{"formula": "BaLuCu₂Ge₂", "sg": "P3̄m1", "xc": "GGA-PBEsol", "lowest optical phonon at the zone centre (negative if imaginary) [cm⁻¹]": 67.09, "resistivity from phonons at 300 K (in the basal plane) [μΩ cm]": 35.73, "resistivity from phonons at 300 K (along c) [μΩ cm]": 82.66, "electron-phonon coupling constant λ": 0.498, "electrons' mean free path at 300 K [nm]": 7.500}
{"formula": "Zn3Y2Mn", "sg": "P4/mmm", "xc": "r²SCAN", "density of states within about 0.4 eV of the Fermi level [states/eV per atom]": 0.617, "spin polarisation near the Fermi level [%]": -17.87, "highest zone-centre vibration of the computed cell [cm⁻¹]": 187.7, "largest spin moment on one atom [μB]": 4.120}
{"formula": "Ru₂AlSi", "sg": "Fm3̄m", "xc": "HSE", "calculated band gap [eV]": 0.0}
{"formula": "Mo₂Al", "sg": "Fmmm", "xc": "N12", "volume [Å³ per atom]": 15}
{"formula": "Sr₂CdSb₂", "sg": "Cmc2₁", "case": "uniaxial [001] strain of +0.5%", "xc": "PET-MAD-S 1.6 (machine-learned potential)", "energy relative to the unstrained cell [meV/atom]": 0.059, "uniaxial stress, positive in tension [GPa]": 0.116}
{"formula": "B4 magnesium selenide", "case": "(112̄0) biaxial strain, ε = -0.75%", "xc": "r²SCAN", "lattice constant a [Å]": 4.207, "lattice constant c [Å]": 6.762, "density [g/cm³]": 3.284, "mean distance to the nearest neighbour [Å]": 2.566, "shortest distance from Mg to its first shell of neighbours [Å]": 2.566, "longest distance from Mg to its first shell of neighbours [Å]": 2.573, "experimental value": "unstrained MgSe (cubic): density = 4.2 g/cm³; unstrained MgSe (hexagonal, P63mc): a = 4.145, c = 6.723 Å"}
{"formula": "Be₂SSe", "sg": "P4̄m2", "xc": "PBEsol on HSE06 bands + spin-orbit coupling", "remark": "doubtful", "electron mobility at 300 K (mean over directions) [cm²/(V s)]": 618.4, "electron mobility at 300 K (in the basal plane) [cm²/(V s)]": 528.7, "electron mobility at 300 K (along c) [cm²/(V s)]": 797.6, "hole mobility at 300 K (mean over directions) [cm²/(V s)]": 228.9, "hole mobility at 300 K (in the basal plane) [cm²/(V s)]": 243.3, "hole mobility at 300 K (along c) [cm²/(V s)]": 200.1}
{"formula": "Li₂SnGeBr₆", "sg": "R3", "xc": "MACE-MPA-0+D3(BJ) (machine-learned potential)", "bulk modulus [GPa]": 20}